Computed values

| formula | method | remark | result |
|---|---|---|---|
| a-Ge0.44Te0.34As0.22 | r²SCAN+rVV10 | a learned potential made the glass | gravimetric density 5.388 g/cm³; tensile modulus 35.1 GPa; mean coordination number ⟨r⟩ 3.10; avg. bond length 2.590 angstrom; E_form 0.0871 eV/atom |
| a-Se0.6Ge0.23Ga0.17 | r²SCAN with HSE06's shift | a learned potential made the glass | n (λ = 1550 nm) 2.681 |
| a-Hf0.55Sc0.45O1.78 | r²SCAN+rVV10 | a learned potential made the glass | gravimetric density 7.289 g/cm³; tensile modulus 156 GPa; average cation coordination number 6.23; avg. bond length 2.110 angstrom; E_form -3.77 eV/atom |
| amorphous silicon-nitrogen (54 at.% Si and 46 at.% N, mass density 2.782 g cm⁻³) | DFT (r2SCAN) | a learned potential made the glass | static dielectric constant 11.1 |
| a-Sn0.57Hf0.24In0.11W0.08O2.02 | r²SCAN+rVV10 | a learned potential made the glass | gravimetric density 7.298 g/cm³; tensile modulus 120 GPa; average cation coordination number 6.01; avg. bond length 2.077 angstrom; E_form -2.26 eV/atom |
| amorphous B63Al21Zn16 oxide | r²SCAN+rVV10 | a learned potential made the glass | gravimetric density 2.743 g/cm³; tensile modulus 64.7 GPa; average cation coordination number 3.63; avg. bond length 1.612 angstrom; E_form -2.53 eV/atom |
| a-Hf0.45Y0.28Al0.27O1.72 | r²SCAN+rVV10 | a learned potential made the glass | gravimetric density 6.821 g/cm³; tensile modulus 138 GPa; average cation coordination number 5.91; avg. bond length 2.107 angstrom; E_form -3.65 eV/atom |
| amorphous zirconium hafnium lanthanum oxynitride (Zr0.42Hf0.31La0.27O0.932N0.622) | r²SCAN with HSE06's shift | a learned potential made the glass | theoretical optical band gap (Tauc) 3.30 eV; n (λ = 633 nm) 2.400 |
| a-In0.53Ge0.28Ga0.19O1.64 | DFT (r2SCAN) | a learned potential made the glass | static dielectric constant 12.8 |
| a-Zr0.43Ta0.37Hf0.13Si0.07O2.19 | DFT (r2SCAN) | a learned potential made the glass | static dielectric constant 19.2 |
| amorphous Zn31Sn30In29Ga10 oxide | r²SCAN+rVV10 | a learned potential made the glass | gravimetric density 6.387 g/cm³; tensile modulus 112 GPa; average cation coordination number 5.29; avg. bond length 2.068 angstrom; E_form -1.74 eV/atom |
| amorphous indium tin zinc oxide (Sn/(In+Sn+Zn) = 0.38, Zn/(In+Sn+Zn) = 0.24) | r²SCAN+rVV10 | a learned potential made the glass | gravimetric density 6.558 g/cm³; tensile modulus 116 GPa; average cation coordination number 5.50; avg. bond length 2.099 angstrom; E_form -1.73 eV/atom |
| a-Ti0.43Nb0.29Si0.28O2.15 | r²SCAN+rVV10 | a learned potential made the glass | gravimetric density 3.631 g/cm³; tensile modulus 85.5 GPa; average cation coordination number 5.07; avg. bond length 1.864 angstrom; E_form -3.04 eV/atom |
| a-Sn0.67Ge0.18Zn0.09Al0.06O1.88 | DFT (r2SCAN) | a learned potential made the glass | static dielectric constant 13.9 |
| a-Ta0.47Lu0.27Hf0.26O2.1 | r²SCAN+rVV10 | a learned potential made the glass | gravimetric density 8.614 g/cm³; tensile modulus 111 GPa; average cation coordination number 6.07; avg. bond length 2.090 angstrom; E_form -3.40 eV/atom |
| a-Se0.78As0.22 | r²SCAN with HSE06's shift | a learned potential made the glass | n (λ = 1550 nm) 2.746 |
| amorphous Ga37In32Sn31 oxide | r²SCAN+rVV10 | a learned potential made the glass | gravimetric density 6.233 g/cm³; tensile modulus 116 GPa; average cation coordination number 5.33; avg. bond length 2.043 angstrom; E_form -1.85 eV/atom |
| amorphous aluminum silicon oxynitride (Al0.61Si0.39O0.994N0.468) | DFT (r2SCAN) | a learned potential made the glass | theoretical band gap including tail states 3.50 eV |
| a-Sb0.36Te0.34Se0.3 | r²SCAN+rVV10 | a learned potential made the glass | gravimetric density 5.588 g/cm³; tensile modulus 19.7 GPa; mean coordination number ⟨r⟩ 2.60; avg. bond length 2.779 angstrom; E_form -0.0799 eV/atom |
| amorphous Sb15Ge9Te56S20 | r²SCAN+rVV10 | a learned potential made the glass | gravimetric density 5.127 g/cm³; tensile modulus 19.7 GPa; mean coordination number ⟨r⟩ 2.45; avg. bond length 2.664 angstrom; E_form -0.0345 eV/atom |
| amorphous Zn49In35Ga16 oxide | r²SCAN+rVV10 | a learned potential made the glass | gravimetric density 6.100 g/cm³; tensile modulus 101 GPa; average cation coordination number 4.74; avg. bond length 2.040 angstrom; E_form -1.71 eV/atom |
| a-Ti0.59Al0.29Ta0.12O1.91 | DFT (r2SCAN) | a learned potential made the glass | static dielectric constant 18.6 |
| amorphous Ge27Se59Te14 | r²SCAN+rVV10 | a learned potential made the glass | gravimetric density 4.433 g/cm³; tensile modulus 16.6 GPa; mean coordination number ⟨r⟩ 2.54; avg. bond length 2.425 angstrom; E_form -0.141 eV/atom |
| amorphous Ti37La32Zr31 oxide | r²SCAN with HSE06's shift | a learned potential made the glass | theoretical optical band gap (Tauc) 4.61 eV; n (λ = 633 nm) 2.181 |
| amorphous aluminum hafnium oxynitride (Al0.81Hf0.19O1.389N0.137) | r²SCAN+rVV10 | a learned potential made the glass | gravimetric density 4.719 g/cm³; tensile modulus 161 GPa; average cation coordination number 4.83; avg. bond length 1.886 angstrom; E_form -3.14 eV/atom |
| a-Hf0.52Si0.28Nb0.2O2.1 | r²SCAN+rVV10 | a learned potential made the glass | gravimetric density 6.061 g/cm³; tensile modulus 88.7 GPa; average cation coordination number 5.44; avg. bond length 1.970 angstrom; E_form -3.30 eV/atom |
| amorphous Al67La33 oxide | r²SCAN+rVV10 | a learned potential made the glass | gravimetric density 4.434 g/cm³; tensile modulus 96.9 GPa; average cation coordination number 5.21; avg. bond length 2.116 angstrom; E_form -3.40 eV/atom |
| amorphous silicon yttrium scandium oxynitride (Si0.72Y0.17Sc0.11O1.132N0.485) | DFT (r2SCAN) | a learned potential made the glass | E_form -2.512 eV/atom |
| a-Ti0.85Al0.15Ox | r²SCAN+rVV10 | a learned potential made the glass | gravimetric density 3.848 g/cm³; tensile modulus 137 GPa; average cation coordination number 5.60; avg. bond length 1.930 angstrom; E_form -3.28 eV/atom |
| a-Ga0.37Sn0.3Zr0.22Zn0.11O1.7 | DFT (r2SCAN) | a learned potential made the glass | static dielectric constant 15.0 |
| amorphous zirconium yttrium strontium hafnium oxynitride (Zr0.4Y0.25Sr0.23Hf0.12O0.69N0.637) | r²SCAN+rVV10 | a learned potential made the glass | gravimetric density 5.637 g/cm³; tensile modulus 103 GPa; average cation coordination number 5.65; avg. bond length 2.300 angstrom; E_form -2.59 eV/atom |
| amorphous Ta50Zr50 oxide | r²SCAN+rVV10 | a learned potential made the glass | gravimetric density 6.939 g/cm³; tensile modulus 116 GPa; average cation coordination number 6.24; avg. bond length 2.063 angstrom; E_form -3.33 eV/atom |